Relaxed structures from a DFT study of Al substituting for Si at the coincidence interface of tetragonal MoSi2(110) with Ta-terminated WC-type TaN(0001)

They can include metastable forms and reference structures, such as a clean host or a free molecule. Learned potentials proposed many of the starting structures, and made any amorphous part.

A periodic cell (AlMo24N27Si47Ta36), relaxed in r2SCAN with the first 30 atoms held:
135
Lattice="9.0347 0 0 4.4959 7.8367 0 -0.1181 0.2051 24.6637" pbc="T T T"
Si 6.396 1.415 0.064
Si 6.456 6.654 0.063
N 3.025 5.264 20.648
N 9.002 5.301 20.585
N 1.533 2.676 20.651
N 4.552 2.669 20.668
N 7.564 2.652 20.658
N 6.036 5.262 20.691
N 4.522 7.891 20.704
N 7.547 7.896 20.689
N 10.575 7.888 20.663
Ta 10.449 4.485 22.004
Ta 9.118 1.787 22.111
Ta 3.07 1.867 22.112
Ta 4.491 4.326 22.139
Ta 7.537 4.374 22.051
Ta 9.072 7.039 22.062
Ta 12.073 6.965 22.113
Ta 6.097 1.79 22.206
Ta 6.049 6.993 22.217
Si 8.618 5.545 24.273
Si 1.763 1.58 24.407
Si 4.114 2.877 24.397
Si 8.509 3.006 24.384
Si 4.082 5.661 24.409
Si 10.723 6.897 24.375
Mo 4.014 0.326 24.519
Mo 8.524 0.362 24.508
Mo 10.94 4.186 24.495
Mo 6.291 4.3 24.497
Si 9.835 3.399 2.029
Si 0.774 0.787 2.073
Si 5.271 0.766 2.141
Mo 3.043 2.08 2.082
Mo 7.568 2.107 2.086
Si 5.297 3.406 2.074
Si 3.035 4.694 2.052
Si 7.555 4.703 2.064
Mo 5.275 6.008 2.1
Mo 9.814 5.998 2.055
Si 7.567 7.325 2.143
Si 12.058 7.316 2.076
Mo 8.693 0.131 4.34
Si 1.929 1.448 4.339
Si 4.152 2.734 4.34
Mo 6.428 4.047 4.337
Mo 10.944 4.048 4.338
Si 8.697 5.353 4.334
Si 10.924 6.645 4.329
Mo 4.179 0.123 4.357
Si 6.451 1.446 4.36
Si 8.686 2.738 4.356
Si 4.169 5.357 4.364
Si 6.401 6.649 4.363
Si 0.79 0.776 6.601
Si 5.292 0.772 6.63
Mo 3.049 2.081 6.614
Mo 7.565 2.082 6.604
Si 5.308 3.392 6.595
Si 9.836 3.393 6.622
Si 3.024 4.683 6.62
Si 7.539 4.684 6.597
Mo 5.297 6.001 6.609
Mo 9.807 6.005 6.59
Si 7.557 7.32 6.632
Si 12.084 7.316 6.6
Mo 8.701 0.112 8.832
Mo 6.429 4.03 8.841
Si 8.707 5.359 8.81
Si 10.912 6.632 8.818
Mo 4.182 0.125 8.897
Si 6.436 1.425 8.881
Si 1.943 1.451 8.937
Si 4.175 2.739 8.904
Si 8.694 2.712 8.899
Mo 10.94 4.05 8.87
Si 4.178 5.338 8.886
Si 6.417 6.662 8.915
Si 7.581 4.713 10.885
Si 12.059 7.294 10.886
Mo 7.54 2.048 11.123
Mo 3.099 2.232 11.128
Mo 5.333 5.923 11.14
Mo 9.791 5.969 11.11
Al 0.828 0.714 11.217
Si 5.308 0.68 11.235
Si 5.408 3.38 11.213
Si 9.761 3.37 11.234
Si 3.011 4.786 11.225
Si 7.57 7.344 11.354
Ta 7.524 4.438 13.405
Ta 12.101 7.101 13.411
Ta 5.983 1.83 13.51
Ta 9.046 1.864 13.54
Ta 4.439 4.411 13.49
Ta 10.636 4.411 13.515
Ta 3.024 1.671 13.623
Ta 6.01 7.022 13.58
Ta 9.073 7.044 13.563
N 7.54 2.672 14.927
N 6.021 5.285 14.94
N 9.059 5.292 14.937
N 1.531 2.676 14.979
N 4.522 2.676 14.982
N 3.037 5.288 14.958
N 7.532 7.844 15.044
N 4.515 7.91 14.977
N 10.556 7.922 14.962
Ta 7.542 4.412 16.347
Ta 3.031 1.791 16.412
Ta 6.043 1.805 16.383
Ta 9.057 1.805 16.386
Ta 4.532 4.41 16.375
Ta 10.554 4.415 16.365
Ta 6.028 7.017 16.411
Ta 9.046 7.018 16.393
Ta 12.057 7.032 16.363
N 1.525 2.668 17.815
N 4.545 2.668 17.828
N 7.546 2.668 17.808
N 3.028 5.288 17.8
N 6.035 5.28 17.815
N 9.041 5.277 17.791
N 4.521 7.89 17.824
N 7.528 7.889 17.837
N 10.556 7.899 17.813
Ta 9.063 1.794 19.248
Ta 7.538 4.41 19.218
Ta 10.55 4.412 19.215
Ta 9.04 7.027 19.233
Ta 12.059 7.018 19.245
Ta 3.036 1.795 19.262
Ta 6.055 1.794 19.263
Ta 4.534 4.41 19.254
Ta 6.031 7.02 19.281

A periodic cell (AlMo24N27Si47Ta36), relaxed in r2SCAN with the first 30 atoms held:
135
Lattice="9.0347 0 0 4.4959 7.8367 0 -0.1181 0.2051 24.6637" pbc="T T T"
Si 6.396 1.415 0.064
Si 6.456 6.654 0.063
N 3.025 5.264 20.648
N 9.002 5.301 20.585
N 1.533 2.676 20.651
N 4.552 2.669 20.668
N 7.564 2.652 20.658
N 6.036 5.262 20.691
N 4.522 7.891 20.704
N 7.547 7.896 20.689
N 10.575 7.888 20.663
Ta 10.449 4.485 22.004
Ta 9.118 1.787 22.111
Ta 3.07 1.867 22.112
Ta 4.491 4.326 22.139
Ta 7.537 4.374 22.051
Ta 9.072 7.039 22.062
Ta 12.073 6.965 22.113
Ta 6.097 1.79 22.206
Ta 6.049 6.993 22.217
Si 8.618 5.545 24.273
Si 1.763 1.58 24.407
Si 4.114 2.877 24.397
Si 8.509 3.006 24.384
Si 4.082 5.661 24.409
Si 10.723 6.897 24.375
Mo 4.014 0.326 24.519
Mo 8.524 0.362 24.508
Mo 10.94 4.186 24.495
Mo 6.291 4.3 24.497
Si 9.833 3.397 2.029
Si 0.772 0.785 2.073
Si 5.269 0.764 2.14
Mo 3.041 2.078 2.082
Mo 7.566 2.105 2.087
Si 5.295 3.405 2.073
Si 3.033 4.692 2.052
Si 7.553 4.701 2.064
Mo 5.273 6.007 2.1
Mo 9.812 5.996 2.055
Si 7.565 7.323 2.143
Si 12.056 7.314 2.076
Mo 8.69 0.127 4.343
Si 1.925 1.445 4.34
Si 4.148 2.73 4.342
Mo 6.423 4.044 4.339
Mo 10.939 4.046 4.337
Si 8.694 5.35 4.333
Si 10.92 6.642 4.33
Mo 4.176 0.118 4.356
Si 6.447 1.442 4.358
Si 8.682 2.735 4.356
Si 4.165 5.353 4.362
Si 6.397 6.646 4.362
Si 0.784 0.772 6.608
Si 5.286 0.77 6.628
Mo 3.042 2.076 6.611
Mo 7.56 2.076 6.604
Si 5.301 3.386 6.597
Si 9.832 3.387 6.619
Si 3.018 4.676 6.617
Si 7.535 4.679 6.598
Mo 5.289 5.997 6.612
Mo 9.802 6 6.593
Si 7.551 7.317 6.628
Si 12.08 7.315 6.601
Mo 6.418 4.016 8.849
Si 8.7 5.362 8.819
Si 10.906 6.624 8.816
Mo 4.185 0.133 8.872
Mo 8.708 0.12 8.866
Si 6.43 1.418 8.881
Si 4.161 2.735 8.91
Si 8.684 2.714 8.883
Mo 10.93 4.037 8.859
Si 4.167 5.336 8.881
Si 6.415 6.643 8.907
Si 1.932 1.429 8.954
Si 7.564 4.712 10.881
Si 12.021 7.273 10.888
Mo 7.55 2.026 11.118
Mo 3.04 2.245 11.147
Mo 5.281 5.943 11.127
Mo 9.816 5.942 11.11
Si 5.393 3.37 11.216
Si 9.745 3.384 11.22
Si 3.004 4.772 11.228
Si 0.781 0.68 11.254
Si 5.275 0.664 11.262
Al 7.545 7.325 11.282
Ta 7.537 4.46 13.392
Ta 12.082 7.085 13.419
Ta 6.014 1.842 13.515
Ta 9.078 1.857 13.519
Ta 4.451 4.417 13.491
Ta 10.635 4.407 13.515
Ta 3.051 1.672 13.63
Ta 5.999 7.054 13.576
Ta 9.085 7.051 13.576
N 7.552 2.674 14.923
N 6.026 5.297 14.931
N 9.064 5.295 14.937
N 1.535 2.677 14.977
N 4.537 2.682 14.982
N 3.038 5.291 14.957
N 4.52 7.918 14.973
N 10.564 7.924 14.968
N 7.536 7.847 15.054
Ta 7.547 4.415 16.343
Ta 3.037 1.794 16.414
Ta 6.05 1.809 16.384
Ta 9.06 1.809 16.382
Ta 4.538 4.415 16.374
Ta 10.559 4.416 16.366
Ta 6.032 7.019 16.41
Ta 9.049 7.021 16.397
Ta 12.06 7.035 16.364
N 1.528 2.669 17.815
N 4.549 2.671 17.828
N 7.55 2.671 17.806
N 3.032 5.29 17.8
N 6.038 5.282 17.813
N 9.043 5.278 17.791
N 4.524 7.893 17.823
N 7.531 7.891 17.839
N 10.56 7.901 17.815
Ta 9.065 1.796 19.247
Ta 7.539 4.411 19.217
Ta 10.552 4.413 19.215
Ta 9.042 7.028 19.234
Ta 12.061 7.019 19.245
Ta 3.037 1.796 19.263
Ta 6.057 1.795 19.263
Ta 4.536 4.411 19.253
Ta 6.033 7.021 19.281

A periodic cell (AlMo24N27Si47Ta36), relaxed in r2SCAN with the first 30 atoms held:
135
Lattice="9.0347 0 0 4.4959 7.8367 0 -0.1181 0.2051 24.6637" pbc="T T T"
Si 6.396 1.415 0.064
Si 6.456 6.654 0.063
N 3.025 5.264 20.648
N 9.002 5.301 20.585
N 1.533 2.676 20.651
N 4.552 2.669 20.668
N 7.564 2.652 20.658
N 6.036 5.262 20.691
N 4.522 7.891 20.704
N 7.547 7.896 20.689
N 10.575 7.888 20.663
Ta 10.449 4.485 22.004
Ta 9.118 1.787 22.111
Ta 3.07 1.867 22.112
Ta 4.491 4.326 22.139
Ta 7.537 4.374 22.051
Ta 9.072 7.039 22.062
Ta 12.073 6.965 22.113
Ta 6.097 1.79 22.206
Ta 6.049 6.993 22.217
Si 8.618 5.545 24.273
Si 1.763 1.58 24.407
Si 4.114 2.877 24.397
Si 8.509 3.006 24.384
Si 4.082 5.661 24.409
Si 10.723 6.897 24.375
Mo 4.014 0.326 24.519
Mo 8.524 0.362 24.508
Mo 10.94 4.186 24.495
Mo 6.291 4.3 24.497
Si 9.826 3.401 2.029
Si 0.765 0.789 2.073
Si 5.263 0.768 2.14
Mo 3.034 2.082 2.082
Mo 7.559 2.109 2.086
Si 5.288 3.408 2.073
Si 3.026 4.696 2.053
Si 7.546 4.705 2.065
Mo 5.266 6.011 2.099
Mo 9.805 6 2.055
Si 7.558 7.327 2.143
Si 12.049 7.318 2.076
Mo 8.675 0.135 4.341
Si 1.912 1.453 4.34
Si 4.135 2.739 4.341
Mo 6.411 4.051 4.339
Mo 10.926 4.053 4.335
Si 8.681 5.358 4.334
Si 10.907 6.65 4.331
Mo 4.163 0.127 4.355
Si 6.434 1.45 4.359
Si 8.668 2.743 4.357
Si 4.151 5.361 4.361
Si 6.383 6.654 4.361
Si 0.764 0.782 6.603
Si 5.268 0.781 6.629
Mo 3.023 2.091 6.609
Mo 7.54 2.087 6.608
Si 5.28 3.399 6.601
Si 9.813 3.401 6.617
Si 3 4.689 6.62
Si 7.513 4.691 6.599
Mo 5.269 6.008 6.606
Mo 9.784 6.012 6.591
Si 7.532 7.328 6.625
Si 12.059 7.323 6.602
Si 8.675 5.366 8.816
Si 10.867 6.65 8.832
Mo 4.129 0.13 8.86
Mo 8.691 0.126 8.863
Si 6.41 1.431 8.894
Si 1.897 1.455 8.923
Si 4.139 2.737 8.929
Si 8.661 2.733 8.882
Mo 6.389 4.038 8.854
Mo 10.912 4.062 8.855
Si 4.146 5.349 8.884
Si 6.394 6.662 8.891
Si 7.541 4.731 10.887
Si 12.01 7.294 10.889
Mo 7.557 2.059 11.116
Mo 2.947 2.247 11.132
Mo 9.75 5.934 11.119
Mo 5.3 5.976 11.133
Si 0.78 0.709 11.22
Al 5.251 0.73 11.229
Si 5.381 3.366 11.235
Si 9.714 3.412 11.22
Si 2.986 4.794 11.226
Si 7.557 7.37 11.358
Ta 7.551 4.439 13.405
Ta 12.053 7.102 13.413
Ta 9.122 1.843 13.509
Ta 6.064 1.856 13.546
Ta 4.452 4.421 13.49
Ta 10.652 4.404 13.516
Ta 3.087 1.665 13.615
Ta 6.014 7.044 13.566
Ta 9.078 7.013 13.58
N 7.569 2.673 14.929
N 6.033 5.294 14.934
N 9.072 5.282 14.945
N 1.554 2.67 14.977
N 4.547 2.68 14.982
N 3.042 5.289 14.96
N 7.545 7.842 15.043
N 4.531 7.916 14.964
N 10.572 7.916 14.974
Ta 7.554 4.411 16.348
Ta 3.047 1.791 16.41
Ta 6.057 1.805 16.39
Ta 9.071 1.805 16.38
Ta 4.545 4.413 16.373
Ta 10.567 4.41 16.367
Ta 6.038 7.017 16.406
Ta 9.057 7.017 16.398
Ta 12.067 7.032 16.363
N 1.534 2.666 17.814
N 4.553 2.669 17.829
N 7.556 2.668 17.808
N 3.038 5.288 17.801
N 6.043 5.281 17.813
N 9.049 5.276 17.793
N 4.53 7.891 17.82
N 7.536 7.889 17.836
N 10.565 7.898 17.817
Ta 9.068 1.794 19.247
Ta 7.542 4.41 19.218
Ta 10.555 4.411 19.215
Ta 9.044 7.026 19.234
Ta 12.064 7.018 19.245
Ta 3.04 1.795 19.262
Ta 6.06 1.794 19.264
Ta 4.539 4.41 19.254
Ta 6.035 7.02 19.279

A periodic cell (AlMo24N27Si47Ta36), relaxed in r2SCAN with the first 30 atoms held:
135
Lattice="9.0347 0 0 4.4959 7.8367 0 -0.1181 0.2051 24.6637" pbc="T T T"
Si 6.396 1.415 0.064
Si 6.456 6.654 0.063
N 3.025 5.264 20.648
N 9.002 5.301 20.585
N 1.533 2.676 20.651
N 4.552 2.669 20.668
N 7.564 2.652 20.658
N 6.036 5.262 20.691
N 4.522 7.891 20.704
N 7.547 7.896 20.689
N 10.575 7.888 20.663
Ta 10.449 4.485 22.004
Ta 9.118 1.787 22.111
Ta 3.07 1.867 22.112
Ta 4.491 4.326 22.139
Ta 7.537 4.374 22.051
Ta 9.072 7.039 22.062
Ta 12.073 6.965 22.113
Ta 6.097 1.79 22.206
Ta 6.049 6.993 22.217
Si 8.618 5.545 24.273
Si 1.763 1.58 24.407
Si 4.114 2.877 24.397
Si 8.509 3.006 24.384
Si 4.082 5.661 24.409
Si 10.723 6.897 24.375
Mo 4.014 0.326 24.519
Mo 8.524 0.362 24.508
Mo 10.94 4.186 24.495
Mo 6.291 4.3 24.497
Si 9.83 3.401 2.031
Si 0.769 0.789 2.075
Si 5.268 0.769 2.142
Mo 3.039 2.083 2.081
Mo 7.564 2.109 2.084
Si 5.293 3.408 2.075
Si 3.03 4.696 2.054
Si 7.551 4.705 2.067
Mo 5.271 6.011 2.098
Mo 9.81 6 2.054
Si 7.562 7.327 2.144
Si 12.053 7.318 2.079
Mo 8.683 0.137 4.34
Si 1.921 1.452 4.341
Si 4.146 2.739 4.346
Mo 6.42 4.049 4.337
Mo 10.935 4.054 4.339
Si 8.689 5.359 4.334
Si 10.917 6.652 4.335
Mo 4.173 0.128 4.353
Si 6.443 1.451 4.363
Si 8.677 2.742 4.358
Si 4.16 5.361 4.361
Si 6.393 6.655 4.366
Si 0.778 0.786 6.606
Si 5.281 0.783 6.629
Mo 3.037 2.087 6.611
Mo 7.55 2.085 6.604
Si 5.29 3.415 6.616
Si 9.822 3.398 6.621
Si 3.007 4.688 6.628
Si 7.53 4.691 6.596
Mo 5.302 6.022 6.583
Mo 9.792 6.016 6.593
Si 7.546 7.33 6.627
Si 12.084 7.314 6.615
Si 8.685 5.37 8.817
Si 10.887 6.634 8.818
Mo 4.157 0.139 8.905
Mo 8.706 0.174 8.874
Si 6.422 1.429 8.886
Si 1.918 1.451 8.931
Si 4.149 2.747 8.909
Si 8.67 2.733 8.89
Mo 6.443 4.018 8.859
Mo 10.895 4.038 8.883
Al 4.141 5.347 8.897
Si 6.39 6.651 8.895
Si 7.558 4.742 10.898
Si 12.035 7.275 10.883
Mo 7.544 2.038 11.132
Mo 3.034 2.221 11.142
Mo 9.766 5.984 11.117
Si 0.8 0.715 11.231
Si 5.285 0.695 11.245
Si 5.385 3.394 11.199
Si 9.735 3.404 11.216
Si 2.995 4.791 11.23
Mo 5.328 5.983 11.175
Si 7.557 7.372 11.345
Ta 7.536 4.435 13.409
Ta 12.075 7.074 13.417
Ta 6.013 1.832 13.514
Ta 9.087 1.851 13.511
Ta 4.445 4.407 13.489
Ta 10.638 4.402 13.515
Ta 3.057 1.667 13.629
Ta 6.011 7.033 13.575
Ta 9.075 7.036 13.565
N 7.553 2.665 14.921
N 6.027 5.286 14.937
N 9.064 5.286 14.939
N 1.541 2.668 14.976
N 4.533 2.675 14.983
N 3.039 5.286 14.957
N 7.538 7.84 15.048
N 4.522 7.908 14.967
N 10.563 7.916 14.964
Ta 7.547 4.408 16.346
Ta 3.038 1.789 16.414
Ta 6.05 1.802 16.383
Ta 9.062 1.802 16.379
Ta 4.538 4.41 16.374
Ta 10.559 4.41 16.365
Ta 6.033 7.014 16.409
Ta 9.051 7.014 16.395
Ta 12.061 7.03 16.363
N 1.528 2.666 17.814
N 4.55 2.667 17.828
N 7.551 2.666 17.805
N 3.033 5.286 17.8
N 6.038 5.279 17.814
N 9.045 5.275 17.792
N 4.524 7.889 17.821
N 7.532 7.887 17.837
N 10.561 7.897 17.814
Ta 9.065 1.794 19.247
Ta 7.54 4.409 19.218
Ta 10.552 4.411 19.215
Ta 9.042 7.026 19.233
Ta 12.062 7.017 19.244
Ta 3.038 1.794 19.262
Ta 6.057 1.793 19.263
Ta 4.536 4.409 19.254
Ta 6.033 7.019 19.28

A periodic cell (AlMo24N27Si47Ta36), relaxed in r2SCAN with the first 30 atoms held:
135
Lattice="9.0347 0 0 4.4959 7.8367 0 -0.1181 0.2051 24.6637" pbc="T T T"
Si 6.396 1.415 0.064
Si 6.456 6.654 0.063
N 3.025 5.264 20.648
N 9.002 5.301 20.585
N 1.533 2.676 20.651
N 4.552 2.669 20.668
N 7.564 2.652 20.658
N 6.036 5.262 20.691
N 4.522 7.891 20.704
N 7.547 7.896 20.689
N 10.575 7.888 20.663
Ta 10.449 4.485 22.004
Ta 9.118 1.787 22.111
Ta 3.07 1.867 22.112
Ta 4.491 4.326 22.139
Ta 7.537 4.374 22.051
Ta 9.072 7.039 22.062
Ta 12.073 6.965 22.113
Ta 6.097 1.79 22.206
Ta 6.049 6.993 22.217
Si 8.618 5.545 24.273
Si 1.763 1.58 24.407
Si 4.114 2.877 24.397
Si 8.509 3.006 24.384
Si 4.082 5.661 24.409
Si 10.723 6.897 24.375
Mo 4.014 0.326 24.519
Mo 8.524 0.362 24.508
Mo 10.94 4.186 24.495
Mo 6.291 4.3 24.497
Si 9.828 3.399 2.029
Si 0.767 0.786 2.072
Si 5.264 0.766 2.14
Mo 3.036 2.08 2.081
Mo 7.561 2.107 2.086
Si 5.29 3.406 2.072
Si 3.028 4.694 2.052
Si 7.548 4.703 2.064
Mo 5.268 6.009 2.099
Mo 9.807 5.998 2.054
Si 7.56 7.325 2.143
Si 12.051 7.316 2.075
Mo 8.679 0.13 4.339
Si 1.915 1.448 4.339
Si 4.139 2.734 4.339
Mo 6.414 4.047 4.336
Mo 10.93 4.048 4.337
Si 8.684 5.354 4.331
Si 10.911 6.645 4.329
Mo 4.166 0.123 4.356
Si 6.437 1.446 4.359
Si 8.671 2.738 4.356
Si 4.155 5.356 4.361
Si 6.387 6.649 4.362
Si 0.767 0.775 6.6
Si 5.273 0.774 6.633
Mo 3.029 2.081 6.612
Mo 7.544 2.079 6.604
Si 5.285 3.391 6.594
Si 9.816 3.395 6.617
Si 3.005 4.683 6.621
Si 7.521 4.685 6.596
Mo 5.274 6.003 6.606
Mo 9.788 6.008 6.588
Si 7.54 7.321 6.626
Si 12.065 7.317 6.598
Mo 6.415 4.037 8.818
Si 8.681 5.358 8.813
Si 10.885 6.632 8.812
Mo 4.155 0.128 8.9
Mo 8.687 0.117 8.851
Si 1.9 1.441 8.915
Si 6.411 1.435 8.901
Si 4.135 2.737 8.919
Si 8.667 2.719 8.885
Mo 10.912 4.051 8.864
Si 4.159 5.335 8.897
Si 6.4 6.658 8.892
Si 7.524 4.709 10.883
Si 12.01 7.268 10.886
Mo 7.572 1.994 11.129
Mo 2.95 2.184 11.116
Mo 5.296 5.998 11.131
Mo 9.756 5.963 11.107
Si 0.779 0.698 11.214
Al 5.354 3.348 11.197
Si 9.717 3.4 11.217
Si 3.005 4.757 11.233
Si 5.267 0.687 11.266
Si 7.549 7.334 11.327
Ta 7.537 4.428 13.398
Ta 12.08 7.082 13.419
Ta 6.036 1.823 13.534
Ta 9.109 1.845 13.511
Ta 4.448 4.432 13.517
Ta 10.635 4.408 13.517
Ta 3.088 1.69 13.624
Ta 6.023 7.047 13.565
Ta 9.077 7.031 13.564
N 7.562 2.669 14.922
N 6.029 5.295 14.934
N 9.07 5.291 14.942
N 1.55 2.672 14.976
N 4.547 2.684 14.994
N 3.04 5.292 14.965
N 7.545 7.849 15.04
N 4.531 7.915 14.966
N 10.569 7.915 14.97
Ta 7.552 4.413 16.344
Ta 3.045 1.794 16.413
Ta 6.056 1.807 16.389
Ta 9.069 1.806 16.379
Ta 4.544 4.415 16.381
Ta 10.563 4.414 16.367
Ta 6.038 7.019 16.405
Ta 9.055 7.018 16.395
Ta 12.066 7.034 16.366
N 1.532 2.668 17.814
N 4.553 2.669 17.832
N 7.555 2.67 17.806
N 3.035 5.29 17.803
N 6.043 5.283 17.815
N 9.047 5.278 17.792
N 4.529 7.892 17.821
N 7.535 7.891 17.836
N 10.563 7.899 17.816
Ta 9.067 1.795 19.247
Ta 7.542 4.41 19.218
Ta 10.554 4.412 19.215
Ta 9.044 7.027 19.233
Ta 12.063 7.018 19.245
Ta 3.039 1.795 19.263
Ta 6.059 1.794 19.264
Ta 4.538 4.411 19.256
Ta 6.035 7.021 19.279

A periodic cell (AlMo24N27Si47Ta36), relaxed in r2SCAN with the first 30 atoms held:
135
Lattice="9.0347 0 0 4.4959 7.8367 0 -0.1181 0.2051 24.6637" pbc="T T T"
Si 6.396 1.415 0.064
Si 6.456 6.654 0.063
N 3.025 5.264 20.648
N 9.002 5.301 20.585
N 1.533 2.676 20.651
N 4.552 2.669 20.668
N 7.564 2.652 20.658
N 6.036 5.262 20.691
N 4.522 7.891 20.704
N 7.547 7.896 20.689
N 10.575 7.888 20.663
Ta 10.449 4.485 22.004
Ta 9.118 1.787 22.111
Ta 3.07 1.867 22.112
Ta 4.491 4.326 22.139
Ta 7.537 4.374 22.051
Ta 9.072 7.039 22.062
Ta 12.073 6.965 22.113
Ta 6.097 1.79 22.206
Ta 6.049 6.993 22.217
Si 8.618 5.545 24.273
Si 1.763 1.58 24.407
Si 4.114 2.877 24.397
Si 8.509 3.006 24.384
Si 4.082 5.661 24.409
Si 10.723 6.897 24.375
Mo 4.014 0.326 24.519
Mo 8.524 0.362 24.508
Mo 10.94 4.186 24.495
Mo 6.291 4.3 24.497
Si 9.833 3.4 2.032
Si 0.772 0.788 2.075
Si 5.27 0.768 2.143
Mo 3.042 2.081 2.081
Mo 7.566 2.108 2.084
Si 5.295 3.408 2.076
Si 3.033 4.695 2.053
Si 7.553 4.704 2.067
Mo 5.273 6.01 2.098
Mo 9.812 6 2.054
Si 7.565 7.326 2.145
Si 12.056 7.318 2.08
Mo 8.689 0.136 4.341
Si 1.923 1.451 4.346
Si 4.148 2.738 4.342
Mo 6.426 4.048 4.337
Mo 10.938 4.05 4.334
Si 8.693 5.354 4.338
Si 10.921 6.646 4.33
Mo 4.176 0.125 4.359
Si 6.448 1.449 4.361
Si 8.682 2.74 4.359
Si 4.165 5.359 4.367
Si 6.398 6.652 4.361
Si 0.788 0.765 6.623
Si 5.289 0.781 6.63
Mo 3.042 2.089 6.612
Mo 7.563 2.086 6.605
Si 5.3 3.395 6.6
Si 9.83 3.396 6.618
Si 3.02 4.686 6.62
Si 7.523 4.699 6.613
Mo 5.271 5.995 6.584
Mo 9.806 6.007 6.593
Si 7.558 7.327 6.637
Si 12.077 7.322 6.599
Si 8.708 5.373 8.814
Si 10.909 6.639 8.819
Mo 8.676 0.146 8.875
Mo 4.201 0.158 8.91
Si 1.933 1.449 8.931
Si 6.437 1.43 8.884
Si 4.162 2.749 8.914
Si 8.684 2.731 8.891
Mo 6.415 3.995 8.862
Mo 10.939 4.056 8.878
Si 4.192 5.362 8.885
Al 6.442 6.67 8.915
Si 7.547 4.754 10.881
Si 12.021 7.284 10.901
Mo 7.557 2.035 11.132
Mo 3.03 2.226 11.141
Mo 9.777 5.97 11.116
Si 0.801 0.696 11.219
Si 5.287 0.69 11.245
Si 5.396 3.375 11.219
Si 9.735 3.401 11.22
Si 2.994 4.784 11.228
Mo 5.298 5.953 11.181
Si 7.556 7.364 11.331
Ta 7.534 4.436 13.401
Ta 12.07 7.08 13.425
Ta 6.007 1.831 13.514
Ta 9.082 1.847 13.51
Ta 4.441 4.413 13.489
Ta 10.634 4.405 13.516
Ta 3.05 1.672 13.63
Ta 6.009 7.035 13.575
Ta 9.069 7.038 13.564
N 7.551 2.667 14.919
N 6.023 5.288 14.934
N 9.06 5.287 14.937
N 1.537 2.67 14.976
N 4.53 2.676 14.983
N 3.036 5.287 14.96
N 7.534 7.84 15.045
N 4.519 7.911 14.968
N 10.557 7.916 14.965
Ta 7.545 4.409 16.344
Ta 3.035 1.79 16.414
Ta 6.047 1.803 16.382
Ta 9.059 1.803 16.379
Ta 4.536 4.41 16.374
Ta 10.556 4.411 16.365
Ta 6.03 7.015 16.409
Ta 9.048 7.015 16.395
Ta 12.058 7.031 16.364
N 1.526 2.666 17.814
N 4.548 2.667 17.828
N 7.548 2.667 17.805
N 3.031 5.287 17.8
N 6.037 5.279 17.813
N 9.042 5.276 17.791
N 4.523 7.89 17.821
N 7.53 7.888 17.837
N 10.558 7.897 17.814
Ta 9.064 1.794 19.247
Ta 7.539 4.409 19.217
Ta 10.551 4.411 19.215
Ta 9.041 7.026 19.233
Ta 12.061 7.017 19.245
Ta 3.037 1.794 19.262
Ta 6.057 1.793 19.262
Ta 4.535 4.409 19.254
Ta 6.032 7.019 19.28
